First-principles data

compound  space group  case  functional  remark  effective mass of electrons [m_e]  experiment
Al2 In2 Li4 S5 Se3  P1, triclinic  biaxial ε_∥ = +0.5%, (100) plane  r²SCAN  -  0.36  -
O8 Si3 Ti1  P2/m, monoclinic  biaxial ε_∥ = +1%, (001) plane  revTPSS  doubtful  1.09  -
alpha-NiMoO4  C2/m  +1.6% biaxial strain in the (100) plane  r2SCAN+rVV10  -  1.92  -
Au3 Na1 Te4 Zr1  P4̄2m, tetragonal  biaxial ε_∥ = -2.4%, (100) plane  HSE  doubtful  0.74  -
C6H4S4  P21/c  at 6 GPa  mTASK  -  0.87  -
I3 Pb1 Tl1  Cmcm, orthorhombic  biaxial ε_∥ = +3.6%, (001) plane  r²SCAN  -  0.42  -
Ge1 Se2 Sn1  Pmn2₁, orthorhombic  uniaxially strained by +0.5% along [100]  r2SCAN+rVV10  -  0.31  -
stishovite (SiO₂)  P4₂/mnm, tetragonal  -  WC  -  0.44  SiO2 (amorphous): electron mass = 0.5 m_e (film, tunnelling effective mass, thermally grown thin oxide, Fowler-Nordheim tunnelling)
Mo1 Nb2 O8  Cmm2, orthorhombic  biaxial ε_∥ = +3%, (001) plane  SCAN  doubtful  2.55  -
Cr1 H6 Na3  C2/m, monoclinic  biaxial ε_∥ = -1%, (001) plane  GGA-PBEsol  -  0.86  -
Cd3 Mg2 Se4 Te1  Imm2, orthorhombic  -  WC  -  0.11  -
W2MoSe4Te2  P3m1  -0.75% biaxial strain in the (0001) plane  LDA  -  0.47  -
In2 N6 Sc3 Y1  Amm2, orthorhombic  biaxial ε_∥ = -2.4%, (001) plane  r²SCAN  doubtful  0.39  -
K1 Li4 Rb3 Te4  I4mm, tetragonal  -  r²SCAN  -  0.26  -
Ag2 Rb2 Se4 Sn1  C222, orthorhombic  -  revTPSS  -  0.24  -
Na2 S1 Se1  P6₃mc, hexagonal  biaxial ε_∥ = +1.6%, (101̄0) plane  GLLB-SC  -  0.48  -